According to G0W0@ωB97X-D3(BJ)//ωB97X-D3(BJ), gaseous CrOCl4 (name: tetrachlorooxochromium) (remark: not checked against measurements; spin-contaminated) has a BE of occupied level 19 (levels counted from the highest, degeneracies grouped) of 15.6 eV, a BE of occupied level 20 (levels counted from the highest, degeneracies grouped) of 15.6 eV, a BE of occupied level 21 (levels counted from the highest, degeneracies grouped) of 15.9 eV, a BE of occupied level 22 (levels counted from the highest, degeneracies grouped) of 15.9 eV, a BE of occupied level 23 (levels counted from the highest, degeneracies grouped) of 24.7 eV and a BE of occupied level 24 (levels counted from the highest, degeneracies grouped) of 25.0 eV.